amorphous indium zinc oxide with an atomic In:Zn ratio of 1:5, O atom (bonded to 1 In and 3 Zn; 3.05 Å from the defect) at an O vacancy (charge +2; the missing O was bonded to 4 Zn; nearest metals Zn at 2.1 Å, Zn at 2.4 Å, Zn at 2.5 Å, Zn at 3.1 Å and Zn at 3.2 Å) / r2SCAN (remark: not checked against measurements; a learned potential made the glass; includes a lasting rearrangement of the glass; without the cell's charged background, about 0.2 eV higher per unit of positive charge; with the core hole its sign may differ) / initial-state ΔBE(O 1s) vs. the O mean in the defect-free film: 0.28 eV / initial-state chemical shift of the O 1s XPS binding energy from the same atom's defect-free value: 0.23 eV
C54-TiSi2(001), restructured from the clean surface, after adsorbing 0.6 O per nm², reaction O(g) → O(surface), 1.57 nm² supercell / RPBE//r2SCAN+rVV10 (remark: not checked against measurements; a rebuilt layer, which a real surface needn't reach) / average ΔE of reaction over the coverage range from zero to the present coverage: -6.70 eV
layered hexagonal Al0.75Sc0.25N alloyed with Zn and Si (4.17% and 4.17% of the cation sublattice, respectively), flat layers imposed, fully relaxed, single Al32Sc12Si2Zn2N48 SQS / HSE06 on r2SCAN+rVV10 geometries (remark: this method missed its lab check) / calculated VBM–CBM gap (counting any defect levels): 3.18 eV
β-Si3N4 [P63/m], Si on N's site next to interstitial H, on the N site with 3 Si neighbours at a mean 1.74 Å, net spin 1 μB at charge +1 and 0 μB at charge 0 / r2SCAN (remark: one charge is never the lowest (negative U); such values missed their lab check) / free-to-bound emission linewidth at 0 K (electron capture in charge state +1): 0.59 eV
Ir(CH2CHCH2)3 adsorbed on Ir(111) precovered with 1.9 CH2CHCH2 per nm², 1.61 nm² cell / rev-vdW-DF2 (remark: this method missed its lab check on clean surfaces; it binds differently on the clean surface) / change in adsorbate binding energy from the clean surface (positive = weakened, negative = strengthened): 0.30 eV
amorphous phase of In-Ga-Zn-O with 3:2:1 cation stoichiometry, O atom (bonded to 2 In and 2 Ga; to 1 In and 2 Ga without the defect; 3.26 Å from the defect) at an O vacancy holding one H (charge -1; as H on metal; the missing O was bonded to 1 In, 1 Ga and 1 Zn; nearest metals In at 1.9 Å, Ga at 2.0 Å, Zn at 2.4 Å, In at 2.5 Å and Ga at 3.0 Å) / HSE06 on r2SCAN geometries (remark: such values missed their lab check; a learned potential made the glass; it may ionize in a larger cell; metals trap two of the electrons, and in HSE06 such forms are almost never as stable as charge +1; includes a lasting rearrangement of the glass) / C_Q(¹⁷O): 2.37 MHz
Ru(0001)-(2×2) with 0.25 ML of O in hcp sites, C atom (bonded to 3 H and C; 2.6 Å above the adsorbate-free surface's top heavy atom; one of 2 alike) of intact adsorbed SiH2(NEt2)2, adsorbate coverage of 0.57 per nm² / PBEsol ΔSCF on r2SCAN+rVV10 geometries (remark: its lab check passed, but had no case like this; partly dissociated, with a bond stretched by over 18%; at best metastable, as a reacted form is lower; a bond of the surface opens) / E_B(C 1s) (E_F = 0, calibrated to one experimental line): 284.40 eV
4H-SiC [P63mc], Be on Si's site next to vanadium (V, which isn't a vacancy) on Si's site, 4H polytype, charge -1, on the Si site with 4 C at 1.88 to 1.89 Å and the Si site with 4 C at 1.89 to 1.90 Å, atom: Be with 4 C at 1.86 to 2.05 Å, part of the defect / HSE06 ΔSCF on r2SCAN geometries (remark: such values missed their lab check, which had only other elements) / Be 1s core-level shift with respect to Be_Si in the -2 charge state: 0.79 eV
hydroxylated α-Al2O3(0001) surface with 15.3 nm⁻² of bridging OH, reaction O-Zr(NEtMe)3* + H2O → O-Zr(NEtMe)2(OH)* + HNEtMe (co-reactant's ligand exchange; following O-H* + Zr(NEtMe)4 → O-Zr(NEtMe)3* + HNEtMe; the grafted Zr is bonded to one O and two OH of the surface), cell area 1.37 nm² / RPBE//r2SCAN+rVV10 (remark: r2SCAN+rVV10 missed its lab check on barriers; a lower path may exist; the saddle covers only part of the step) / barrier height ΔE‡ referenced to the adsorbed reactant state: 0.55 eV / transition-state energy relative to the separated reactants: 0.42 eV / reverse barrier from the adsorbed products: 0.61 eV
Mo(110)-(2×1)-O, 0.5 ML O in threefold hollow sites, one impact of a neutral 50 eV Ar atom, perpendicular impact 0.1 Å from the topmost atom (O), trajectory 0.10 Å from O at +1.1 Å relative to the top and 1.65 Å from Mo at the top, substrate T = 0 K / r2SCAN molecular dynamics (remark: not checked against measurements; one trajectory, not a mean) / number of the slab's bonds left broken between the atoms that remain, after relaxing: 18 / number of bonds formed in the slab between the remaining atoms after relaxation: 22
β-Ga2O3 [C2/m], Ti on Ga's site next to interstitial H, on the Ga site with 6 O neighbours at a mean 2.00 Å, net spin 0 μB at charge +2 and 1 μB at charge +1, in a metastable form at charge +1 / HSE06 (remark: the pair isn't bound at some charges; such barriers missed their lab check, and real ones can be far lower) / classical thermal barrier for electron capture from the 1D configuration-coordinate model, starting charge state +2: 0.00 eV / Marcus electron-capture barrier, q = +2: 0.00 eV
AlAs8Ga7 [No. 216], Ir incorporated on the Ga sublattice (Ir_{Ga}), ordered compound, not a random alloy, Wyckoff site 4a, 4 × As at d_avg = 2.46 Å / r2SCAN with HSE06 band edges / ZPL energy for electron capture by the +1 charge state: 0.78 eV